{"compound": "Ba3Au4Cu2", "space_group": "C2/m", "system": "Li substituting for Cu, 1 in 6", "method": "r2SCAN", "density of states within about 0.4 eV of the Fermi energy [states/eV per atom]": 0.423}
{"compound": "copper indium oxide Cu₆InO₈", "space_group": "Fm3̄m, cubic", "system": "cadmium atom occupying an indium lattice site (Cd_In), 1 in 4", "method": "r²SCAN+rVV10", "density of states within about 0.4 eV of the Fermi energy [states/eV per atom]": 0.434}
{"compound": "Mg2SiO4", "space_group": "Fd-3m", "system": "H substituting for O, 1 in 32", "method": "PBEsol", "theoretical widest gap in the density of states around EF [eV]": 4.105, "theoretical E_LUMO − E_HOMO [eV]": 0.671, "experimental value": "undoped Mg2SiO4 (forsterite, Pnma): band gap 8.8 eV"}
{"compound": "LaBiO₂Te", "space_group": "I4mm, tetragonal", "system": "neutral vacant lanthanum site (Va_La), 25-atom cell", "method": "r2SCAN", "net spin magnetisation per cell [μ_B]": 1}
{"compound": "Ga₆PAs₅", "space_group": "Cm, monoclinic", "method": "PBEsol", "V/N [A^3/atom]": 22}
{"compound": "La2W3O12", "space_group": "C2/c", "system": "Cd substituting for La, 1 in 4", "method": "MN15-L", "net spin magnetisation per cell [μ_B]": 1, "maximum local spin moment [μ_B]": 0.617}
{"compound": "W₃Mo₂S₆Se₄", "space_group": "Cm, monoclinic", "method": "HISS", "theoretical Eg [eV]": 1.6}
{"compound": "Sc₄Sb₂PS", "space_group": "P2/m, monoclinic", "system": "neutral vacant scandium site (Va_Sc) (next to 2 P, 1 S and 3 Sb), 32-atom cell", "method": "r²SCAN+SOC", "density of states within about 0.4 eV of the Fermi energy [states/eV per atom]": 0.303}
{"compound": "RbO₄I", "space_group": "I4₁/a, tetragonal", "system": "(001) surface plane, 12.9 Å film", "method": "r2SCAN", "remark": "doubtful: two programs disagree under PBEsol", "theoretical direct band gap [eV]": 3.331}
{"compound": "Li-Mg-Ir compound Li₂MgIr", "space_group": "P4̄3m, cubic", "system": "cadmium atom occupying a magnesium lattice site (Cd_Mg) (next to 4 Ir, 4 Li and 6 Mg), 1 in 8", "method": "r2SCAN", "density of states within about 0.4 eV of the Fermi energy [states/eV per atom]": 0.316}
{"compound": "ordered Na₀.₁₂₅Li₀.₈₇₅", "space_group": "Im3̄m, cubic", "method": "PBEsol", "density of states within about 0.4 eV of the Fermi energy [states/eV per atom]": 0.459, "highest Γ-point phonon frequency of the simulation cell [1/cm]": 301.3, "enthalpy of mixing ΔH_mix with respect to pure Im3̄m sodium and Im3̄m lithium [meV per atom]": 23.56}
{"compound": "TiGe", "space_group": "Cmcm", "system": "(001) surface, 16.5 Å film", "method": "r²SCAN+SOC", "remark": "doubtful: it includes the strain energy of another functional's geometry", "surface formation energy [J/m^2]": 1.5}
{"compound": "calcium silver silicide Ca₂AgSi₃", "space_group": "Fmmm, orthorhombic", "system": "palladium atom occupying a silver lattice site (Pd_Ag), 1 in 4", "method": "LDA", "remark": "doubtful: it includes the strain energy of another functional's geometry", "energy of substitution [eV]": -1.3}
{"compound": "scandium copper silicide ScCu₂Si", "space_group": "Cmcm, orthorhombic", "method": "PBEsol", "formation energy per atom [eV/atom]": -0.5}
{"compound": "zirconium aluminum nitride Zr₃AlN", "space_group": "Cmcm, orthorhombic", "system": "lead atom occupying a zirconium lattice site (Pb_Zr) (14-fold site), 8.33% Pb", "method": "PBEsol", "density of states within about 0.4 eV of the Fermi energy [states/eV per atom]": 0.575}
{"compound": "zinc chromium aluminum oxide Zn₂CrAl₃O₈", "space_group": "R3̄m, rhombohedral", "method": "r2SCAN", "theoretical widest gap in the density of states around EF [eV]": 3.214, "theoretical E_LUMO − E_HOMO [eV]": 3.214}